Calculated properties

| Compound | Symmetry | System | Functional | Result |
|---|---|---|---|---|
| KLaHf₂O₆ | C2/m | - | MACE-MPA-0+D3(BJ) (machine-learned potential) | polycrystalline shear modulus in the Voigt-Reuss-Hill approximation 35.03 GPa; VRH-averaged elastic modulus E 92.29 GPa; Poisson's ratio (Voigt–Reuss–Hill average) 0.317; polycrystalline longitudinal sound velocity 4.842 km/s; polycrystalline transverse sound velocity 2.505 km/s; Debye temperature Θ_D from the average sound velocity 314.2 K |
| InNiSb | F4̄3m | - | optB86b-vdW | electronic density of states near the Fermi level (within about 0.2 eV) 0.377 states/eV per atom; average band velocity magnitude at E_F 7.500 10⁵ m/s |
| Ga₂SSe₂ | Cc | - | HSE06 | unit-cell edge length a 11.70 Å; cell length b 6.656 Å; lattice constant c 7.405 Å |
| LaCu2GaGe | I4mm | neutral Ga-on-La antisite, 25-atom cell | r2SCAN+SOC | electronic density of states near the Fermi level (within about 0.4 eV) 0.365 states/eV per atom |
| Ca2Au2PSb | P3m1 | (11-20) surface, 6.7 Å film | PBEsol | E_surf 0.65 J m⁻² |
| BaSrLa₂Ti₄O₁₂ | I4/mmm | - | SevenNet-0 (machine-learned potential) | formation energy from the elements -3.23 eV/atom |
| TiAlNb₂C₄ | P1̄ | neutral C vacancy defect (v_{C}) (next to 1 Al, 3 Nb and 2 Ti), 32-atom supercell | HSE06 | electronic density of states near the Fermi level (within about 0.4 eV) 0.202 states/eV per atom |
| VW₂ | I4/mmm | Sn incorporated on the vanadium sublattice (Sn_{V}), 1-in-9 replacement | BEEF-vdW | energy of substitution 2.41 eV |